Calculated properties

r2SCAN meta-GGA predicts that LaMgCu2 (R-3m) has a formation energy of -0.15 eV per atom.